Simulation summary

1. Na2CdSnSe2S2 (space group C2): r2SCAN+rVV10 electric field gradient (EFG) Vzz at sulfur nuclei 10.4 ×10²¹ V/m², sulfur electric field gradient (EFG) asymmetry parameter 0.64, S quadrupolar coupling magnitude 17.4 MHz, highest nuclear quadrupole resonance frequency of sulfur 9.30 MHz
2. AuZr₄N₂ (space group Cmcm): r²SCAN computed energy band gap 0.00 eV
3. Pu₃NpK₃Te₈ (space group R-3m): HSE computed energy band gap 1.26 eV
4. Mo₄W₅Ta₄ (space group C2/m): r²SCAN ΔEf -0.10 eV/atom
5. CeLiRbBr₆ (space group P-31c): r2SCAN+rVV10 n(Rb 4p) per atom summed over filled states 6.0, occupied Rb 4p band center relative to the valence band maximum -8.72 eV, n(Ce 5d) per atom summed over filled states 2.0, n(Ce 4f) per atom summed over filled states 1.0, occupied Ce 4f band center relative to the valence band maximum -0.50 eV, n(Br 4p) per atom summed over filled states 5.4
6. Mg₂KCl₅ (space group Cmcm): r2SCAN + SOC hole-band spin splitting 0.00 meV, valence-band linear Rashba/Dresselhaus spin-splitting coefficient 0.00 eV Å, spin-orbit-induced spin splitting in the conduction band 0.00 meV, spin-splitting coefficient α for conduction electrons 0.00 eV Å
7. GaMgAgTe₃ (space group Cm): r2SCAN + SOC hole-band spin splitting 9 meV, valence-band linear Rashba/Dresselhaus spin-splitting coefficient 0.42 eV Å, spin-orbit-induced spin splitting in the conduction band 0.00 meV, spin-splitting coefficient α for conduction electrons 0.35 eV Å
8. SnPd₄Sr₂Ge₃ (space group P-4m2), tin-119 Mössbauer spectra: r²SCAN Sn isomer shift δ (vs. CaSnO₃ or SnO₂) 1.91 mm/s, nuclear quadrupole splitting of Sn 1.46 mm/s, electric field gradient (EFG) Vzz at tin nuclei -17.6 ×10²¹ V/m², tin electric field gradient (EFG) asymmetry parameter 0.00
9. MoW₃ (space group R-3m): r²SCAN dNN(W–Mo) 2.74 Å, shortest W–W distance 2.74 Å
10. Na2SO3 (space group P-3): r²SCAN energy separation ΔE to the next valence band 0.52 eV
11. SnAl₂Pt₇ (space group I4/mmm): r²SCAN n(Sn 5p) per atom summed over filled states 2.5, EF-referenced center of mass of the occupied Sn 5p partial DOS -5.01 eV
12. Ti2V2O7 (space group P1): HSE computed energy band gap 2.04 eV